Computed values

Calculations on an ordered Ga$_{0.2}$Al$_{0.8}$As(100) slab (Imm2) (8.0 Å thin film) with DFT (LDA) yield a valence band maximum below the vacuum level of 5.48 eV.

Calculations on N substituting for C (site 1 of 6) in NbSiC2 (P3m1) (5.56% N) with revPBE yield an average DOS within approximately ±0.4 eV of the Fermi level of 0.374 states/eV per atom.

With DFT (PBE), we obtain for neutral In$_\text{Sb}$ (site 2 of 7) in In$_6$GaSb$_7$ (R3m) (42 atoms per supercell) a mean radial shift ⟨Δr⟩ of the defect's first neighbours (negative if inward) of -0.029 Å and a maximum displacement of a host atom from its unrelaxed position of 0.053 Å.

Calculations on ScInGa2O6 (R3) with DFT (PBEsol) yield a lattice parameter a of 5.192 Å and a lattice parameter c of 14.04 Å.

With DFT (PBEsol), we obtain for an ordered In$_{0.4}$Ga$_{0.6}$As(100) slab (C2) (4.6 Å thin film) a theoretical bandgap of 0.00 eV. When In0.4Ga0.6As (alloy, F-43m) is measured, the band gap is 0.9 eV (polycrystal, direct, n-type, extrapolated to 0 K, optical absorption).

With DFT (r2SCAN), we obtain for Sn$_\text{Ge}$ in ScGaGeSiO$_7$ (P1) (1 of 4 replaced) a substitution energy E$_{sub}$ of 0.53 eV.

Calculations on a sheet of GeC with hybrid DFT (HSE06) yield an electron affinity χ of 2.46 eV.

Calculations on a neutral O interstitial in LiAlO2 (P41212) (32-atom cell, from the pure elements) with DFT (PBEsol) yield an E$_{form}$ of 1.52 eV.

With DFT (PBEsol), we obtain for an ordered Sn$_{0.5}$Ge$_{0.5}$(11$\bar{2}$0) slab (P3m1) (8.6 Å film with H-terminated surfaces) a theoretical smallest valence-to-conduction band gap at the same k-point of 0.515 eV.

Calculations on a 2D form of 4H-stannic selenide (thickness of 2 layers) with HSE06@PBE yield a valence band maximum below the vacuum level of 6.33 eV.

With DFT (LDA), we obtain for Zn$_\text{In}$ in InAl$_2$N$_2$As (I$\bar{4}$m2) (1 of 5 replaced) a substitution energy E$_{sub}$ of -0.68 eV.

Calculations on Li$_\text{Ni}$ (site 5 of 6) in Mn$_2$FeCo$_3$Ni$_6$ (Pmm2) (x_Li = 16.7%) with DFT (PBEsol) yield an average DOS within approximately ±0.4 eV of the Fermi level of 1.113 states/eV per atom, a spin polarization P close to the Fermi level of -24.85 %, a net spin magnetisation per cell of 16.24 μB and a largest on-site spin moment of 3.163 μB.

Calculations on MoPt2-type VNi$_2$ with PW91 yield an average DOS within approximately ±0.2 eV of the Fermi level of 0.851 states/eV per atom and an average Fermi velocity of 3.521 10⁵ m/s.

With DFT (LDA), we obtain for a VCoNiSi$_6$(100) slab (I4mm) (7.2 Å thin film) an average DOS within approximately ±0.2 eV of the Fermi level of 0.477 states/eV per atom.

Calculations on a SrCu$_2$Sb$_2$(100) slab (P4/nmm) (4.6 Å thin film) with MACE-MPA-0 (machine-learned potential) yield a surface energy σ of 0.52 J/m².

Calculations on a 2D form of Sn$_3$Se$_2$S$_4$ (P$\bar{1}$) (number of layers: 1) with MACE-MPA-0+D3(BJ) (machine-learned potential) yield a cleaving energy of 0.37 J/m².